Within r2SCAN+rVV10, an individual Cr atom on an uncovered TaC(100) substrate is found to have a nearest-neighbour distance to C at the saddle point for the most facile hop of 2.47 Å, a Δz from the clean surface's topmost atom, at the saddle point of the hop with the lowest activation energy of 1.99 Å, a net Bader charge at the saddle point of the lowest-energy hopping path of 0.36 e and an absolute Hirshfeld spin moment of the adatom at the saddle point of the easiest hop of 4.56 μ_B.
a single Ni adatom on graphene under 1.5% of biaxial tension was studied in r2SCAN+rVV10, where its closest C separation at the energetically most favourable adsorption site equals 2.09 Å, its Δz from the clean surface's topmost atom, at the most stable binding site equals 1.49 Å, its atoms-in-molecules (AIM) charge at the lowest-energy site equals 0.50 e and its magnitude of the Hirshfeld atomic spin population N↑ − N↓ of the adatom at the minimum-energy site equals 0.00 μ_B.